At the PBEsol level, FePt3 (I4/mmm) (+1.5% biaxial strain in the (001) plane) shows an average in-plane stress (tensile positive) of 4.074 GPa.
At the r²SCAN level, Nb$_{2}$Si$_{6}$Ta (I2$_{1}$2$_{1}$2$_{1}$, No. 24) (I212121 chemical order, 33% hetero-pairs) shows a computed band gap E$_{g}$ of 0.00 eV.
According to r²SCAN, NiPt$_{3}$Se$_{4}$ (Fmmm, No. 69) (using the NiPt$_{3}$S$_{4}$ cell parameters) has a mean nearest-neighbour distance of 2.243 Å and a Se-site bond length averaged over the 4 nearest neighbours of 2.293 Å.
At the r²SCAN level, Hf$_{3}$O$_{10}$Sr$_{4}$ (I4/mmm, No. 139) ((110) biaxial strain, ε = -1%) shows an average volume per atom of 14.2 Å^3/atom.